Computed values

Task: estimate the r²SCAN result for V5FeRu4 [No. 123].
Answer: formation energy -0.26 eV per atom

Q: What does r²SCAN give for Ti12PtAl3 [No. 123] (remark: metallic, and in good metals electrons carry most of the heat)?
A: The bulk over shear modulus is 2.39, the longitudinal sound speed is 5.80 km/s, the transverse sound speed is 3.00 km/s, the mean sound speed is 3.36 km/s, the Debye temperature is 394 K and the minimum lattice thermal conductivity is 1.0 W/(m K).

Q: What does r²SCAN give for Sr8Pt2In [C2/m]?
A: The interband ε2 (0.5 eV) is 49, the interband ε2 (0.75 eV) is 33, the interband ε2 (1 eV) is 27, the interband ε2 (1.25 eV) is 22, the interband ε2 (1.5 eV) is 16 and the interband ε2 (2 eV) is 9.0.

Q: What does HSE06 give for KTaI3Cl3 [No. 160]?
A: The calculated band gap is 1.95 eV.

Task: estimate the r2SCAN+rVV10 result for C4H14B5NO11 [P-1].
Answer: mean Bader charge (C) 0.39 e, mean Bader charge (H) 0.29 e, mean Bader charge (B) 2.43 e, mean Bader charge (O) -1.52 e and mean Bader charge (N) -1.12 e

Task: estimate the r²SCAN result for LiTmSn [No. 186].
Answer: unscreened plasma energy of free electrons 1.99 eV, least unscreened plasma energy over polarisations 1.79 eV, lowest plasmon 13.58 eV, sunlight absorbed by an opaque piece 52 %, daylight through a 10 nm film 26 % and width of hyperbolic range 0.00 eV

Q: What does r2SCAN+rVV10 give for BaSrZnSe3 [Pnma]?
A: The formation energy is -1.86 eV per atom.

Q: What does r²SCAN give for LaCo2BC [Cmcm]?
A: The nearest neighbours (Co–C) is 1.78 Å, the nearest neighbours (Co–B) is 2.21 Å and the nearest neighbours (La–C) is 2.60 Å.

Task: estimate the r²SCAN result for Ir2ZnSn2 [No. 71].
Answer: field gradient Vzz (Zn) 13.8 ×10²¹ V/m², field gradient's asymmetry (Zn) 0.66, quadrupole coupling size (Zn) 40.6 MHz, highest NQR line (Zn) 11.4 MHz, field gradient Vzz (Sn) -7.23 ×10²¹ V/m² and field gradient's asymmetry (Sn) 0.14

Task: estimate the r²SCAN result for LiEr2(SO4)2F3 [No. 60].
Answer: electron mass (along a) 1.5 m_e, electron mass (along b) 2.0 m_e and electron mass (along c) 2.4 m_e

Q: What does r²SCAN give for VAl [Cmmm]?
A: The mean interband ε2 from 800 to 2500 nm is 24.

Task: estimate the HSE06 result for Ca2Pd4As3P [No. 115].
Answer: calculated band gap 0.00 eV

Task: estimate the r²SCAN result for BaMg3Ni [No. 221].
Answer: mean Bader charge (Ba) 0.93 e, mean Bader charge (Mg) 1.08 e and mean Bader charge (Ni) -4.16 e

Q: What does r²SCAN give for Ca3Mg7Ga4 [C2/m]?
A: The plasma frequency is 3.57 eV, the rms Fermi velocity is 5.30 ×10⁵ m/s, the resistivity times mean free path is 21.6 ×10⁻¹⁶ Ω m², the lowest plasma frequency is 3.03 eV, the highest plasma frequency is 4.05 eV and the resistivity times mean free path along best axis is 16.9 ×10⁻¹⁶ Ω m².

Q: What does r²SCAN give for Cu4Al [No. 87]?
A: The interband ε2 (3 eV) is 12 and the interband ε2 (5 eV) is 5.8.

Q: What does r2SCAN+U+rVV10 give for IrVI6 [No. 162]?
A: The energy above hull is 34 meV/atom, the density is 6.04 g/cm³ and the formation energy with spin-orbit coupling is -0.337 eV/atom.